formula, symmetry, system, functional, remark, ionization potential (IP) [eV], measured
Li2HgSiSe4 (100), #121, d_slab = 14.3 Å, r²SCAN+rVV10, -, 5.19, -
Ga2GeO5, Cmcm, "(010) surface, 9.8 Å film", r2SCAN meta-GGA, -, 8.15, -
GeAsSe, C2/m, "sheet, 1 layer", HISS, -, 5.44, -
Na2AgPO4 (100), #121, d_slab = 12.1 Å, HSEsol, -, 5.72, -
2H-cadmium(II) iodide, -, "two-dimensional (2D) nanosheet, thickness of 2 layers", rev-vdW-DF2, -, 6.42, -
strontium tungsten oxide, -, "(010) slab, approximately 12 Å thick, indexed in the unit cell of the ordered structure", HSE06 hybrid DFT, -, 7.98, -
CuZnGaSe3 (010), #8, d_slab = 4.0 Å, r²SCAN+rVV10, -, 5.27, -
Cu2CdSiS3Se, Cm, "(010) surface, 11.6 Å film", r2SCAN meta-GGA, -, 5.71, -
K2BC3N3, Fdd2, "(010) surface, 13.3 Å film", HLE17, -, 4.87, -
ZrSSe, #10, "two-dimensional (2D) nanosheet, thickness of 2 layers", r²SCAN+D3(BJ), -, 6.20, -
PtSe2Br2, -, sheet, TASK, -, 6.31, -
aluminium selenide (110), #44, d_slab = 14.5 Å, HSE06 hybrid DFT, -, 6.87, -
Cu2MoSe4, -, sheet, HSE06 hybrid DFT, -, 5.88, -
Sr2MnO3F (100), #129, d_slab = 7.6 Å, HSE06 hybrid DFT, not the ground state, 4.80, -
CaPb2Br6, -, "neutral Pb vacancy in a sheet, 27-atom cell", N12, -, 6.64, -
ZrSn3Se8, #10, "two-dimensional (2D) nanosheet, layer number N = 1", HSE06+D3, -, 6.44, -
ordered Cd0.2Hg0.6Zn0.2Te (11-20), #160, d_slab = 9.1 Å, BEEF-vdW, -, 5.29, -
In2Ga2P3As, Cm, "(010) surface, 4.0 Å film", r2SCAN meta-GGA, -, 5.81, -
CsAcS2 (11-20), #166, d_slab = 8.9 Å, HSEsol, -, 4.69, -
NbS2H, R3m, "sheet, 1 layer", mTASK, -, 7.00, -
CrBO4 (100), #82, d_slab = 4.6 Å, r2SCAN meta-GGA, -, 7.39, -
YNbN2O (010), #26, d_slab = 12.3 Å, DFT (PBEsol), -, 5.27, -
ordered Sc0.5Al0.5N, -, "(001) slab, parent-cubic {100} orientation, with a thickness of about 8 Å", optB86b-vdW, -, 3.30, -
AuAlS2 (101), #84, d_slab = 8.3 Å, r2SCAN meta-GGA, -, 6.47, -
AgCuAl2Se4 (100), #121, d_slab = 8.4 Å, MS0, -, 5.66, -
CrSeBr, -, "S substituting for Se in a sheet, 1 in 12", DFT (PBEsol), -, 5.69, -
Sr2VN3 (001), #15, d_slab = 18.3 Å, HSE06 hybrid DFT, -, 4.42, -
ordered Cd0.8Hg0.2Te (100), #119, d_slab = 6.9 Å, r2SCAN meta-GGA, -, 5.38, -
TlMnAsI6 (11-20), #149, d_slab = 14.6 Å, DFT (PBEsol), -, 5.48, -
silver(I) chloride (100), #136, d_slab = 14.1 Å, DFT-LDA, -, 6.31, AgCl (Fm-3m): ionisation energy 7.55 eV (UPS)
BiSbSeTe2, -, "P_Sb in a sheet, 1 out of 7", HSE12s, doubtful, 5.54, -
Ag2SnS2Te (100), #36, d_slab = 6.1 Å, HSE06 hybrid DFT, -, 6.14, -